First-principles data

When orthorhombic BeCdSe$_{2}$(100) surface (Pmn2$_{1}$) (9.7 Å thick layer) is calculated with r²SCAN+SOC, the electron affinity (EA) is 3.57 eV.

When monoclinic MgZn$_{2}$O$_{3}$(010) surface (Cc) (9.6 Å thick layer) is calculated with BEEF-vdW, the electron affinity (EA) is 4.00 eV.

When orthorhombic Ga$_{2}$BN$_{3}$(100) surface (Imm2) (5.9 Å thick layer) is calculated with HSE12s, the electron affinity (EA) is 2.99 eV.

When trigonal CsLiZrF$_{6}$(11$\bar{2}$0) surface (P312) (8.2 Å thick layer) is calculated with BEEF-vdW, the electron affinity (EA) is 2.91 eV.

When a sheet of WMo4Se10 (Cm) (1 layer) is calculated with HSE06+D3(BJ), the electron affinity (EA) is 3.76 eV.

When the (001) surface of Sr2NbN3 (C2/c) (12.5 Å film) is calculated with HSE06 hybrid DFT, the electron affinity (EA) is 1.78 eV.

When monoclinic Pb$_{2}$STe(001) surface (C2/m) (14.3 Å thick layer) is calculated with DFT (PBEsol), the electron affinity (EA) is 3.66 eV.

When neutral V$_\text{Pt}$ (next to 2 S and 4 Se) in a sheet of Pt$_{2}$SSe$_{3}$ (periodic cell with 24 atoms) is calculated with HISS, the electron affinity (EA) is 4.77 eV.